Simulation summary

HSE06-D3(BJ)//r2SCAN+rVV10 gives the etch step (*N)SiF3 + H2O(g) → *NH + SiF3(OH)(g) (H2O breaking the last Si-N back bond; once the site has reacted with 2 HF) on amorphous Si3N4 with 4.3 NH2 and 4.3 NH per nm² (at the Si that starts bonded to F at 1.58, F at 1.58, F at 1.58 and N at 1.67 Å, whose 1.67 Å bond breaks, 1.16 nm² cell) (remark: r2SCAN+rVV10 missed its lab check on barriers; a lower path may exist; its edge-sharing tetrahedra may be unusually reactive; one patch of a glass that a learned potential made; one site of one small amorphous model; the surface is metastable, as it has a lower form) an activation energy from the adsorbed state of 1.36 eV, a transition state energy E_TS referenced to the free reactants of 0.96 eV and a backward barrier from the surface-bound products of 1.64 eV.

rev-vdW-DF2//r2SCAN+rVV10 predicts that the reaction AlCl3(g) → AlCl2* + Cl* (dissociative adsorption; AlCl2 goes to the Al adatom and Cl to the Al rest atom) at an adatom and the nearest rest atom (bare Al and bare Al) on clean AlN(0001)-2×2 with Al adatoms (1.00 nm² cell) (remark: r2SCAN+rVV10 missed its lab check on barriers; a barrierless path may exist; a lower path may exist; one fragment hasn't reached its own site; the saddle may be that of another motion) has an activation energy from the adsorbed state of 0.63 eV and a relative energy of the transition state (zero = separated reactants) of -2.46 eV.

rev-vdW-DF2//r2SCAN+rVV10 gives the reaction SiH3(NSi2H6) → SiH3* + NSi2H6* (dissociative adsorption) on bare monoclinic HfO2(-111) (slab area 1.31 nm² per cell) (remark: r2SCAN+rVV10 missed its lab check on barriers; a higher saddle may lie on the way) an activation energy from the adsorbed state of 0.22 eV, a transition state energy E_TS referenced to the non-interacting reactants of -1.23 eV, an energy barrier in the reverse direction of 0.69 eV and a largest energy rise from any state to any later state along the reaction coordinate of 0.22 eV.

r2SCAN+rVV10 gives the reaction O-H* + InEt3 → O-InEt2* + C2H6 (first ligand exchange) on (101) surface of α-cristobalite SiO2 with 4.9 Q³ silanols per nm² (slab area 1.63 nm² per cell) (remark: this method missed its lab check on barriers) an activation energy from the adsorbed state of 0.51 eV, a transition state energy E_TS referenced to the non-interacting reactants of -0.53 eV, a backward activation energy from the adsorbed product complex of 1.88 eV and an overall barrier E_b (biggest climb from any state to a downstream state, up to and including desorption) of 0.51 eV.

RPBE//r2SCAN+rVV10 gives the reaction CCl4(g) → CCl3* + Cl* (dissociative adsorption; CCl3 goes to the As atom and Cl to the Ga atom) at a threefold atom at the trench's edge and the dimer atom that it bears (bare Ga and bare As) on clean β2(2×4)-reconstructed GaAs(001) (periodic surface cell, 2.55 nm²) (remark: r2SCAN+rVV10 missed its lab check on barriers; a carrier lies partly on the slab's underside; a spin crossing wasn't calculated; a structure isn't fully relaxed; its electronic state is in doubt; the path was followed in a higher electronic state) an activation energy from the adsorbed state of 0.44 eV, a relative energy of the transition state (zero = separated reactants) of 0.72 eV, a reverse barrier height E_b,rev of 1.84 eV and an overall barrier height, largest energy difference between any state and a later, higher one of 0.72 eV.

r2SCAN+rVV10 predicts that the reaction NH3 → NH2* + H* (dissociative adsorption) on bare Pd(111) (1.05 nm² cell) (remark: this method missed its lab check on barriers; r2SCAN+rVV10's magnetism here may be an artefact) has an activation energy from the adsorbed state of 1.60 eV, a relative energy of the transition state (zero = separated reactants) of 0.55 eV and a reverse barrier height E_b,rev of 1.18 eV.

HSE06-D3(BJ)//r2SCAN+rVV10 predicts that the etch step (*Si)(*SiH)2SiH → the surface without it + SiH2(g) (SiH2 leaving, with its neighbour's H) on Si(110), with one H on each top Si atom (1.25 nm² cell) (remark: r2SCAN+rVV10 missed its lab check on barriers; a spin crossing wasn't calculated; a structure isn't fully relaxed; for the first to leave a perfect terrace; the products lie above the transition state; the saddle covers only part of the step) has an E_act of 3.01 eV.

rev-vdW-DF2//r2SCAN+rVV10 predicts that the etch step (*Si)Si(OH)3 + H2O(g) → *SiH + Si(OH)4(g) (H2O breaking the last Si-Si back bond; once the site has reacted with 2 H2O) on Si0.5Ge0.5(100)-2×1 with one H saturating the dangling bond of each dimer atom (initial-state bond distances at the Si site: 1.63, 1.64 and 1.64 Å to O, 2.35 Å to another Si, with the 2.35 Å bond breaking, surface cell of 1.22 nm²) (remark: r2SCAN+rVV10 missed its lab check on barriers; one random arrangement of the alloy) has an activation energy from the adsorbed state of 1.29 eV and a transition state energy E_TS referenced to the free reactants of 0.87 eV.

PBE0-D3(BJ) on r2SCAN+rVV10 geometries gives the reaction Ga-O + NH3 → Ga-NH2 + H-O of one molecule with one Ga-O bond in InGaZnO4 (amorphous) (single site chosen for a low-energy product: bond length 1.85 Å, Ga under attack bound to 5 O, departing O bound to 1 Ga and 2 In with angles of 97° and 150° to that bond) (remark: barely checked against measurements; a learned potential made the glass; other bonds change too; probably about 0.2 eV too low, to judge by coupled cluster on molecules; the search is unsure in glasses with a metal; includes the molecule's move from another atom, where it may react more easily; the attacked bond doesn't fully break) a reaction barrier measured from the molecule's most stable state beside the bond of 1.49 eV.

rev-vdW-DF2//r2SCAN+rVV10 predicts that the etch step (*Ge)GeHF2 + HF(g) → *GeH + GeHF3(g) (HF breaking the last Ge-Ge back bond) on (111)-oriented germanium in which every top surface atom carries one H atom (supercell cross-section 1.25 nm²) (remark: r2SCAN+rVV10 missed its lab check on barriers) has an activation energy from the adsorbed state of 1.74 eV, a transition state energy E_TS referenced to the free reactants of 1.40 eV and a backward barrier from the surface-bound products of 1.43 eV.

r2SCAN+rVV10 predicts that the etch step CF4(g) → CF3 (on 2 Ru) + F (on 1 Al and 1 Ru) (CF4 breaking its C-F bond) on clean RuAl(110) (1.00 nm^2 surface supercell) (remark: not checked against measurements; r2SCAN+rVV10's magnetism here may be an artefact) has an activation energy from the adsorbed state of 1.55 eV, an apparent activation barrier relative to the separated reactants of 1.32 eV and a maximum energy climb along the reaction path, from any state to a later one of 1.55 eV.

ωB97M-V//r2SCAN+rVV10 predicts that the etch step H2O2(g) → H2O (near the surface, with no covalent bond to it) + O (on a further C and a further H), with the surface's C-H parted (the first reaction of H2O2 near the C-C back bond of (*C)2(*CH)CH) on H-terminated diamond(100)-(2×1) with one H per dimer atom (1.01 nm^2 surface supercell) (remark: r2SCAN+rVV10 missed its lab check on barriers; another bond may react more easily; its electronic state is in doubt) has an activation energy from the adsorbed state of 2.26 eV, an apparent activation barrier relative to the separated reactants of 2.03 eV, a transition-state energy relative to the final state, E_TS − E_FS of 5.24 eV and a maximum energy climb along the reaction path, from any state to a later one of 2.26 eV.